compound & system & theory & remark & result \\
\hline
H-covered Si(111) with one adatom bound to each topmost Si & etch step (*Si)GeHCl2 + H2O(g) → *SiH + GeHCl2(OH)(g) (H2O breaking the last Ge-Si back bond), A_cell = 1.15 nm² & transition-state theory on HSE06-D3(BJ)//r2SCAN+rVV10 with a CCSD(T) cluster correction & r2SCAN+rVV10 missed its lab check on barriers & log₁₀[r(1 Torr, 25 °C)/s⁻¹] for reaction from the gas phase (r per free site) -32.5; log₁₀[r(1 Torr, 250 °C)/s⁻¹] for reaction from the gas phase (r per free site) -17.6; log₁₀[r(1 Torr, 600 °C)/s⁻¹] for reaction from the gas phase (r per free site) -9.6; log10 of the elementary-step rate constant in s⁻¹ from the adsorbed state at T = 25 °C -26.6; log10 of the elementary-step rate constant in s⁻¹ from the adsorbed state at T = 250 °C -10.6 \\
alpha-cristobalite SiO2 (101) surface, single silanol coverage 4.9 /nm² & reaction O-H* + WF6 → O-WF5* + HF (first ligand exchange), in-plane supercell area 1.63 nm² & transition-state theory on ωB97M-V//r2SCAN+rVV10 & r2SCAN+rVV10 missed its lab check on barriers & log10 of the gas-surface reaction rate in s⁻¹ per free site at a reactant gas pressure of 1 Torr and 100 °C -6.5; log10 of the gas-surface reaction rate in s⁻¹ per free site at a reactant gas pressure of 1 Torr and 200 °C -5.2; log10 of the gas-surface reaction rate in s⁻¹ per free site at a reactant gas pressure of 1 Torr and 300 °C -4.3; log10 of the gas-surface reaction rate in s⁻¹ per free site at a reactant gas pressure of 1 Torr and 400 °C -3.6; log10 k_ads→TS (k in s⁻¹) at 100 °C 0.3; log10 k_ads→TS (k in s⁻¹) at 200 °C 2.4 \\
Cl/Si(001)-(2×1) & reaction P(SiH3)3(g) + Cl* → P(SiH3)2* + SiH3Cl(g) (exchange with a surface group; the two bonds swap partners) at a surface Ge atom next to Ge, in-plane supercell area 2.36 nm² & transition-state theory on rev-vdW-DF2//r2SCAN+rVV10 & not checked against measurements & log10 of the gas-surface reaction rate in s⁻¹ per free site at a reactant gas pressure of 1 Torr and 400 °C -6.8; log10 of the gas-surface reaction rate in s⁻¹ per free site at a reactant gas pressure of 1 Torr and 600 °C -5.5; log10 of the gas-surface reaction rate in s⁻¹ per free site at a reactant gas pressure of 1 Torr and 800 °C -4.7; log10 of the gas-surface reaction rate in s⁻¹ per free site at a reactant gas pressure of 1 Torr and 1000 °C -4.1; log10 k_ads→TS (k in s⁻¹) at 400 °C 2.5; log10 k_ads→TS (k in s⁻¹) at 600 °C 4.1 \\